First-principles data

hexagonal Mo5Ge3 (space group P63/mcm, no. 193) by RPBE -> spin moment of Mo 0.00 μB
lacunar spinel GaMo4S8 (space group F-43m, no. 216) by revPBE -> spin moment of Mo 0.16 μB
MoF5 (space group C2/m) by revPBE (remark: it relaxed far from the starting structure) -> spin moment of Mo 0.46 μB
monoclinic MoOCl2 (space group C2/m, no. 12) by HSE06+D3 -> spin moment of Mo 0.69 μB
tetragonal Mo2N by DFT-LDA -> spin moment of Mo 0.00 μB
delta-MoN (space group P63mc, no. 186) by vdW-DF2 -> spin moment of Mo 0.00 μB
orthorhombic MoBr3 (space group Pmmn, no. 59) by HSE06+D3 -> spin moment of Mo 2.00 μB
monoclinic MoO2 (space group P21/c) by PBE+U -> spin moment of Mo 1.28 μB
Ir3Ge7-type Mo3Sb7 by DFT (PBEsol) -> spin moment of Mo 0.00 μB
monoclinic Mo2S3 (space group P21/m, no. 11) by vdW-DF3-opt2 -> spin moment of Mo 0.00 μB